{"formula": "thermal ALD of NiSi on Ni/Si-terminated NiSi(010) (axes b < a < c) from Ni(acac)2, then SiH4, then H2", "case": "doses: 10 Pa for 2 s then 100 Pa for 10 s then 100 Pa for 10 s, with 5 s purges, acac: acetylacetonate", "xc": "a mean-field microkinetic model on RPBE//rev-vdW-DF2 (worse than guessing on published processes)", "remark": "this model missed its lab check; may include a sideways shift of the top layer, which this method favours; the precursor already loosens a ligand as it lands; the model has no sink for the precursor's carbon, so any that stays limits growth; saturation is unsure, as dense layers rebuild the surface; no growth of NiSi, with solid SiO2 favoured; that may be false, as this functional puts deposition too far uphill", "net Ni gain per ALD cycle at a substrate temperature of 400 °C [atoms/nm²]": 0.048, "net Si gain per ALD cycle at a substrate temperature of 400 °C [atoms/nm²]": 0.097}
{"formula": "thermal ALD, NiCp(NO)/H₂, Ni on Ni(111)", "case": "doses: 10 Pa for 2 s then 100 Pa for 10 s, with 5 s purges", "xc": "a mean-field microkinetic model on r²SCAN+rVV10//rev-vdW-DF2 (worse than guessing on published processes)", "remark": "this model missed its lab check; the model has no sink for the precursor's carbon, so any that stays limits growth; no growth of Ni, with solid NiO favoured; that may be false, as this functional puts deposition too far uphill", "net Ni gain per ALD cycle at a substrate temperature of 100 °C [atoms/nm²]": 0.00}
{"formula": "thermal ALD of NiSi₂ on its own Si-terminated (111) surface, Ni(EtCp)2 then SiH₃CH₃", "case": "doses: 10 Pa for 2 s then 100 Pa for 10 s, with 5 s purges", "xc": "a mean-field microkinetic model on r²SCAN+rVV10//rev-vdW-DF2 (worse than guessing on published processes)", "remark": "this model missed its lab check; growth from the precursor alone may be false; the model has no sink for the precursor's carbon, so any that stays limits growth; saturation is unsure, as dense layers rebuild the surface; unlimited, CVD-like growth from an endless supply of gas, with solid C favoured", "net Ni gain per ALD cycle at a substrate temperature of 400 °C [atoms/nm²]": 14, "net Si gain per ALD cycle at a substrate temperature of 400 °C [atoms/nm²]": 29}